First-principles data

A native aluminum interstitial (Al$_{i}$) in Al$_{3}$Ni$_{5}$ (space group #65) (aluminum and nickel sharing one Ni site as a dumbbell roughly along ⟨100⟩, axes chosen so that a < b) was studied in PBEsol + dilute-defect thermodynamics (remark: not checked against measurements), where its Arrhenius formation energy at 300 °C at exact stoichiometry equals 4.38 eV, its effective formation energy at 300 °C with 0.2 at.% excess Al equals 4.10 eV and its effective formation energy at 300 °C with 0.2 at.% excess Ni equals 4.65 eV.
The aluminum vacancy (V$_{Al}$) in scandium trialuminide (space group #221) was studied in PBEsol + dilute-defect thermodynamics (remark: the same calculation in r2SCAN missed its lab check on diffusion in compounds), where its Arrhenius formation energy at 300 °C at exact stoichiometry equals 1.29 eV, its effective formation energy at 300 °C with 0.2 at.% excess Al equals 1.71 eV and its effective formation energy at 300 °C with 0.2 at.% excess Sc equals 0.87 eV.
A native osmium interstitial (Os$_{i}$) in Al$_{3}$Os$_{2}$ (space group #139) (non-split, open-site interstitial, lowest E$_{f}$ of those found) was studied in PBEsol + dilute-defect thermodynamics (remark: not checked against measurements; uses lower magnetic states in which it wasn't relaxed), where its Arrhenius formation energy at 300 °C at exact stoichiometry equals 6.88 eV, its effective formation energy at 300 °C with 0.2 at.% excess Al equals 7.69 eV and its effective formation energy at 300 °C with 0.2 at.% excess Os equals 6.06 eV.
Si vacancy in TaSi2 (space group P6222) was studied in RPBE + dilute-defect thermodynamics (remark: the same calculation in r2SCAN missed its lab check on diffusion in compounds), where its Arrhenius formation energy at 300 °C at exact stoichiometry equals 1.77 eV, its effective formation energy at 300 °C with 0.2 at.% excess Si equals 2.66 eV and its effective formation energy at 300 °C with 0.2 at.% excess Ta equals 0.75 eV.
Within PBEsol + dilute-defect thermodynamics, the aluminum vacancy (V$_{Al}$) in TiAl$_{2}$ (space group #65) (site symmetry mmm, multiplicity 2, lowest of the forms found, cell with a < b) (remark: the same calculation in r2SCAN missed its lab check on diffusion in compounds) is found to have an Arrhenius formation energy at 300 °C at exact stoichiometry of 1.77 eV, an effective formation energy at 300 °C with 0.2 at.% excess Al of 2.14 eV and an effective formation energy at 300 °C with 0.2 at.% excess Ti of 1.39 eV.
The aluminum vacancy (V$_{Al}$) in zirconium trialuminide (space group #139) (tI16 Al3Zr-type structure (D0_23), mmm. site, multiplicity 4) was studied in PBEsol + dilute-defect thermodynamics (remark: the same calculation in r2SCAN missed its lab check on diffusion in compounds), where its Arrhenius formation energy at 300 °C at exact stoichiometry equals 1.72 eV, its effective formation energy at 300 °C with 0.2 at.% excess Al equals 2.19 eV and its effective formation energy at 300 °C with 0.2 at.% excess Zr equals 1.33 eV.
Interstitial Al in Al2Sc (space group Fd-3m) (Al-Sc dumbbell on Sc's site, oriented about ⟨1-11⟩) was studied in PBEsol + dilute-defect thermodynamics (remark: not checked against measurements), where its Arrhenius formation energy at 300 °C at exact stoichiometry equals 3.63 eV, its effective formation energy at 300 °C with 0.2 at.% excess Al equals 3.16 eV and its effective formation energy at 300 °C with 0.2 at.% excess Sc equals 4.11 eV.
The hafnium vacancy (V$_{Hf}$) in hafnium disilicide (space group #63) was studied in PBEsol + dilute-defect thermodynamics (remark: the same calculation in r2SCAN missed its lab check on diffusion in compounds), where its Arrhenius formation energy at 300 °C at exact stoichiometry equals 0.83 eV, its effective formation energy at 300 °C with 0.2 at.% excess Hf equals 2.48 eV and its effective formation energy at 300 °C with 0.2 at.% excess Si equals 0.00 eV.
Within RPBE + dilute-defect thermodynamics, the zirconium vacancy (V$_{Zr}$) in dizirconium silicide (space group #140) (remark: the same calculation in r2SCAN missed its lab check on diffusion in compounds) is found to have an Arrhenius formation energy at 300 °C at exact stoichiometry of 3.53 eV, an effective formation energy at 300 °C with 0.2 at.% excess Si of 2.76 eV and an effective formation energy at 300 °C with 0.2 at.% excess Zr of 4.59 eV.
The aluminum vacancy (V$_{Al}$) in nickel monoaluminide (space group #221) was studied in PBEsol + dilute-defect thermodynamics (remark: the same calculation in r2SCAN missed its lab check on diffusion in compounds), where its Arrhenius formation energy at 300 °C at exact stoichiometry equals 1.85 eV, its effective formation energy at 300 °C with 0.2 at.% excess Al equals 2.52 eV and its effective formation energy at 300 °C with 0.2 at.% excess Ni equals 1.52 eV.
A ruthenium antisite on the silicon site (Ru$_{Si}$) in ruthenium monosilicide (space group #221) was studied in RPBE + dilute-defect thermodynamics (remark: not checked against measurements), where its Arrhenius formation energy at 300 °C at exact stoichiometry equals 4.12 eV, its effective formation energy at 300 °C with 0.2 at.% excess Ru equals 2.80 eV and its effective formation energy at 300 °C with 0.2 at.% excess Si equals 5.44 eV.
The silicon vacancy (V$_{Si}$) in osmium monosilicide (space group #221) was studied in r²SCAN + dilute-defect thermodynamics (remark: this method missed its lab check on diffusion in compounds; uses lower magnetic states in which it wasn't relaxed), where its Arrhenius formation energy at 300 °C at exact stoichiometry equals 0.89 eV, its effective formation energy at 300 °C with 0.2 at.% excess Os equals 0.00 eV and its effective formation energy at 300 °C with 0.2 at.% excess Si equals 1.78 eV.
Within PBEsol + dilute-defect thermodynamics, Si_Ni–Ni_i defect pair in nickel disilicide (space group #225) (minimum-energy arrangement from the configurations searched) (remark: not checked against measurements; which defect holds an off-stoichiometry is unsure) is found to have an Arrhenius formation energy at 300 °C at exact stoichiometry of 3.50 eV, an effective formation energy at 300 °C with 0.2 at.% excess Ni of 3.79 eV and an effective formation energy at 300 °C with 0.2 at.% excess Si of 3.08 eV.
A native aluminum interstitial (Al$_{i}$) in titanium trialuminide (space group #139) (Al-Al split interstitial at an Al site, axis close to ⟨001⟩, Al3Ti-type (D0_22) structure) was studied in PBEsol + dilute-defect thermodynamics (remark: not checked against measurements), where its Arrhenius formation energy at 300 °C at exact stoichiometry equals 2.33 eV, its effective formation energy at 300 °C with 0.2 at.% excess Al equals 2.01 eV and its effective formation energy at 300 °C with 0.2 at.% excess Ti equals 2.65 eV.
A native silicon interstitial (Si$_{i}$) in zirconium disilicide (space group #63) (non-split, open-site interstitial, lowest E$_{f}$ of those found) was studied in RPBE + dilute-defect thermodynamics (remark: not checked against measurements), where its Arrhenius formation energy at 300 °C at exact stoichiometry equals 2.82 eV, its effective formation energy at 300 °C with 0.2 at.% excess Si equals 2.31 eV and its effective formation energy at 300 °C with 0.2 at.% excess Zr equals 3.84 eV.
A tantalum antisite on the aluminum site (Ta$_{Al}$) in tantalum trialuminide (space group #139) (D0_22 structure, Wyckoff multiplicity 4, site symmetry -4m2) was studied in PBEsol + dilute-defect thermodynamics (remark: not checked against measurements), where its Arrhenius formation energy at 300 °C at exact stoichiometry equals 1.71 eV, its effective formation energy at 300 °C with 0.2 at.% excess Al equals 3.44 eV and its effective formation energy at 300 °C with 0.2 at.% excess Ta equals 0.42 eV.
A silicon antisite on the rhodium site (Si$_{Rh}$) in rhodium silicide (space group #198) was studied in r²SCAN + dilute-defect thermodynamics (remark: not checked against measurements), where its Arrhenius formation energy at 300 °C at exact stoichiometry equals 3.78 eV, its effective formation energy at 300 °C with 0.2 at.% excess Rh equals 5.94 eV and its effective formation energy at 300 °C with 0.2 at.% excess Si equals 1.51 eV.
A native silicon interstitial (Si$_{i}$) in dinickel silicide (space group #62) (Si-Si split interstitial at an Si site, axis close to ⟨201⟩) was studied in RPBE + dilute-defect thermodynamics (remark: not checked against measurements), where its Arrhenius formation energy at 300 °C at exact stoichiometry equals 4.26 eV, its effective formation energy at 300 °C with 0.2 at.% excess Ni equals 4.80 eV and its effective formation energy at 300 °C with 0.2 at.% excess Si equals 2.67 eV.
A native zirconium interstitial (Zr$_{i}$) in Al$_{3}$Zr$_{4}$ (space group #191) (non-split, open-site interstitial, lowest E$_{f}$ of those found) was studied in r²SCAN + dilute-defect thermodynamics (remark: not checked against measurements; uses lower magnetic states in which it wasn't relaxed), where its Arrhenius formation energy at 300 °C at exact stoichiometry equals 5.19 eV, its effective formation energy at 300 °C with 0.2 at.% excess Al equals 5.87 eV and its effective formation energy at 300 °C with 0.2 at.% excess Zr equals 4.51 eV.
Within RPBE + dilute-defect thermodynamics, a native titanium interstitial (Ti$_{i}$) in pentatitanium trisilicide (space group #193) (non-split, open-site interstitial, lowest E$_{f}$ of those found) (remark: not checked against measurements) is found to have an Arrhenius formation energy at 300 °C at exact stoichiometry of 2.81 eV, an effective formation energy at 300 °C with 0.2 at.% excess Si of 3.69 eV and an effective formation energy at 300 °C with 0.2 at.% excess Ti of 2.26 eV.
Within r²SCAN + dilute-defect thermodynamics, a copper antisite on the aluminum site (Cu$_{Al}$) in copper dialuminide (space group #140) (remark: not checked against measurements) is found to have an Arrhenius formation energy at 300 °C at exact stoichiometry of 0.69 eV, an effective formation energy at 300 °C with 0.2 at.% excess Al of 1.37 eV and an effective formation energy at 300 °C with 0.2 at.% excess Cu of 0.00 eV.
Within r²SCAN + dilute-defect thermodynamics, the copper vacancy (V$_{Cu}$) in Al$_{3}$Cu$_{2}$ (space group #164) (remark: this method missed its lab check on diffusion in compounds) is found to have an Arrhenius formation energy at 300 °C at exact stoichiometry of 0.28 eV, an effective formation energy at 300 °C with 0.2 at.% excess Al of 0.13 eV and an effective formation energy at 300 °C with 0.2 at.% excess Cu of 0.37 eV.
An aluminum antisite on the copper site (Al$_{Cu}$) in AlCu (space group #12) (site with mult. 2, site symm. 2/m, unit cell with beta = 125°) was studied in RPBE + dilute-defect thermodynamics (remark: not checked against measurements), where its Arrhenius formation energy at 300 °C at exact stoichiometry equals 0.44 eV, its effective formation energy at 300 °C with 0.2 at.% excess Al equals -0.07 eV and its effective formation energy at 300 °C with 0.2 at.% excess Cu equals 0.78 eV.
A native silicon interstitial (Si$_{i}$) in titanium monosilicide (space group #62) (non-split, open-site interstitial, lowest E$_{f}$ of those found) was studied in RPBE + dilute-defect thermodynamics (remark: not checked against measurements), where its Arrhenius formation energy at 300 °C at exact stoichiometry equals 4.02 eV, its effective formation energy at 300 °C with 0.2 at.% excess Si equals 2.40 eV and its effective formation energy at 300 °C with 0.2 at.% excess Ti equals 5.61 eV.
A hafnium antisite on the silicon site (Hf$_{Si}$) in hafnium monosilicide (space group #62) was studied in r²SCAN + dilute-defect thermodynamics (remark: not checked against measurements), where its Arrhenius formation energy at 300 °C at exact stoichiometry equals 5.24 eV, its effective formation energy at 300 °C with 0.2 at.% excess Hf equals 0.72 eV and its effective formation energy at 300 °C with 0.2 at.% excess Si equals 8.69 eV.
A niobium antisite on the aluminum site (Nb$_{Al}$) in niobium trialuminide (space group #139) (D0_22 structure, Wyckoff multiplicity 4, site symmetry -4m2) was studied in r²SCAN + dilute-defect thermodynamics (remark: not checked against measurements), where its Arrhenius formation energy at 300 °C at exact stoichiometry equals 2.49 eV, its effective formation energy at 300 °C with 0.2 at.% excess Al equals 4.98 eV and its effective formation energy at 300 °C with 0.2 at.% excess Nb equals 0.63 eV.
A calcium antisite on the aluminum site (Ca$_{Al}$) in CaAl$_{4}$ (space group #139) (multiplicity 4, site-symmetry group -4m2) was studied in PBEsol + dilute-defect thermodynamics (remark: not checked against measurements), where its Arrhenius formation energy at 300 °C at exact stoichiometry equals 2.89 eV, its effective formation energy at 300 °C with 0.2 at.% excess Al equals 3.40 eV and its effective formation energy at 300 °C with 0.2 at.% excess Ca equals 0.33 eV.
Within RPBE + dilute-defect thermodynamics, interstitial Al in Al3Y (space group P63/mmc) (in an open site, not as a dumbbell, lowest such form found) (remark: not checked against measurements) is found to have an Arrhenius formation energy at 300 °C at exact stoichiometry of 3.05 eV, an effective formation energy at 300 °C with 0.2 at.% excess Al of 2.69 eV and an effective formation energy at 300 °C with 0.2 at.% excess Y of 3.70 eV.
Within r²SCAN + dilute-defect thermodynamics, a native aluminum interstitial (Al$_{i}$) in LuAl$_{2}$ (space group #227) (non-split, open-site interstitial, lowest E$_{f}$ of those found) (remark: not checked against measurements) is found to have an Arrhenius formation energy at 300 °C at exact stoichiometry of 4.12 eV, an effective formation energy at 300 °C with 0.2 at.% excess Al of 3.55 eV and an effective formation energy at 300 °C with 0.2 at.% excess Lu of 4.69 eV.
The silicon vacancy (Vac$_{Si}$) in vanadium disilicide (space group #180) was studied in r²SCAN + dilute-defect thermodynamics (remark: this method missed its lab check on diffusion in compounds), where its Arrhenius formation energy at 300 °C at exact stoichiometry equals 2.16 eV, its effective formation energy at 300 °C with 0.2 at.% excess Si equals 3.20 eV and its effective formation energy at 300 °C with 0.2 at.% excess V equals 1.47 eV.
A native vanadium interstitial in vanadium trialuminide (space group #139) (V split interstitial (V-V dumbbell on V site), lowest of those found, tI8 D0_22) was studied in r²SCAN + dilute-defect thermodynamics (remark: not checked against measurements; uses lower magnetic states in which it wasn't relaxed), where its Arrhenius formation energy at 300 °C at exact stoichiometry equals 5.29 eV, its effective formation energy at 300 °C with 0.2 at.% excess Al equals 6.65 eV and its effective formation energy at 300 °C with 0.2 at.% excess V equals 4.27 eV.
The palladium vacancy (V$_{Pd}$) in palladium monosilicide (space group #62) was studied in PBEsol + dilute-defect thermodynamics (remark: the same calculation in r2SCAN missed its lab check on diffusion in compounds), where its Arrhenius formation energy at 300 °C at exact stoichiometry equals 0.95 eV, its effective formation energy at 300 °C with 0.2 at.% excess Pd equals 1.76 eV and its effective formation energy at 300 °C with 0.2 at.% excess Si equals 0.12 eV.